Formula; Space group; System; Method; Magnetization M [Bohr magnetons per atom]
Fe₅Pt₂Ni₄Ag; Pmm2, no. 25; applied [010]–[001] shear of +1.5%; vdW-DF2; 1.39
La2RuAlO6; Fm-3m; -; GGA-PBEsol; 0.09